Simulation summary

We ran r²SCAN-D4/SMD//B3LYP-D4 on neutral Si–N hydrolysis of Si(NH2)2F-NHSiH3 (Si3N4 cluster model) in water (no further explicit waters, etchant at 1 mol/L, associative path) (remark: this method missed its lab check) and found that its ΔG(separated reactants → product complex) at 25 °C is -28.7 kJ/mol.
We ran ωB97M-V/SMD//B3LYP-D4 on aqueous-phase scission of the silicon–germanium bond in SiH(GeH3)(OH)-GeH3 (a molecular model for SiGe) by the F⁻ ion (3 extra explicit H2O, [etchant] = 1 M, associative pathway) (remark: this method missed its lab check) and found that its ΔG(separated reactants → product complex) at 25 °C is -49.8 kJ/mol.
We ran ωB97M-V/C-PCM//B3LYP-D4 on the aqueous cleavage of the Si-O bond of Si(OH)3-OAl(OH)3⁻ (a cluster model of a silicate of Al) by HF2⁻ (3 extra explicit H2O, [etchant] = 1 M, associative pathway) (remark: this method missed its lab check; continuum solvation is poor at so high a charge; includes the metal's uptake of water; the metal may hold too few waters; forms with a further bridge, which can be much lower, were left out) and found that its ΔG(separated reactants → product complex) at 25 °C is 13.3 kJ/mol.
We ran r²SCAN-D4/SMD//B3LYP-D4 on aqueous-phase scission of the yttrium–oxygen bond in YF2(H2O)-OY(OH)2(H2O) (a molecular model for Y2O3) by the F⁻ ion (3 additional explicit water molecules, 1 M etchant, pathway in which the metal first binds the incoming group) (remark: this method missed its lab check; includes the metal's uptake of water; the metal may hold too few waters; forms with a further bridge, which can be much lower, were left out) and found that its ΔG(separated reactants → product complex) at 25 °C is -60.0 kJ/mol.
When the oxidation of the Ge–Si bond in Ge(OSiH3)3-SiH3 (a cluster model of SiGe beneath its native oxide) by HO2⁻ in aqueous solution (3 additional explicit water molecules, 1 M etchant, stepwise oxidation) is calculated with r²SCAN-D4/SMD//B3LYP-D4 (remark: this method missed its lab check), the ΔG(separated reactants → product complex) at 25 °C is -470.2 kJ/mol.
When aqueous-phase Si–N bond scission by HF + H3O⁺ in the SiCN model cluster Si(NH2)3-NHSi(CH3)3 (microsolvated by 3 additional H2O, c(preassociated etchant) = 1 mol/L, associative path) is calculated with r²SCAN-D4/SMD//B3LYP-D4 (remark: this method missed its lab check), the ΔG(separated reactants → product complex) at 25 °C is -198.6 kJ/mol.
We ran PBE0-D3(BJ)/SMD//B3LYP-D4 on the aqueous cleavage of the In-P bond of InCl2(H2O)-PH2 (a cluster model of InP) by H3PO4 (3 further explicit waters, etchant at 1 mol/L, a path on which the metal first binds the new group) (remark: this method missed its lab check; includes the metal's uptake of water; the metal may hold too few waters) and found that its ΔG(separated reactants → product complex) at 25 °C is 12.6 kJ/mol.
We ran LC-ωPBE-D3(BJ)/SMD//B3LYP-D4 on the wet-etch step in which aqueous OH⁻ cleaves Si(OH)F2-H at the Si-H bond (3 extra explicit H2O, [etchant] = 1 M, associative pathway) (remark: this method missed its lab check) and found that its ΔG(separated reactants → product complex) at 25 °C is -133.8 kJ/mol.
We ran PBE0-D3(BJ)/SMD//B3LYP-D4 on the aqueous cleavage of the Ge-Si bond of Ge(OH)3-SiH3 (a cluster model of SiGe) by HF2⁻ (3 further explicit waters, etchant at 1 mol/L, associative path) (remark: this method missed its lab check) and found that its ΔG(separated reactants → product complex) at 25 °C is 9.5 kJ/mol.
We ran DLPNO-CCSD(T)/CBS//B3LYP-D4 plus ωB97M-V/SMD solvation on the aqueous cleavage of the Si-Si bond of Si(SiH3)2(OH)-SiH3 (a cluster model of silicon) by OH⁻ (1 further explicit water, etchant at 1 mol/L, associative path) (remark: this method missed its lab check; with so few waters the separated reactants lie too high, so the etchant seems too reactive) and found that its ΔG(separated reactants → product complex) at 25 °C is -107.0 kJ/mol.
We ran ωB97M-V/C-PCM//B3LYP-D4 on breaking of the Si–O bond in the SiO2 model compound SiF3-OSiH3 by HF combined with ethanoic acid under aqueous conditions (microsolvated by 3 additional H2O, c(preassociated etchant) = 1 mol/L, associative path) (remark: this method missed its lab check) and found that its ΔG(separated reactants → product complex) at 25 °C is 19.1 kJ/mol.
When OH⁻-induced Ge–Ge cleavage of Ge(GeH3)(OH)2-GeH3 in water (cluster model for Ge) (3 extra explicit H2O, [etchant] = 1 M, associative pathway) is calculated with PBE0-D3(BJ)/SMD//B3LYP-D4 (remark: this method missed its lab check), the ΔG(separated reactants → product complex) at 25 °C is 10.8 kJ/mol.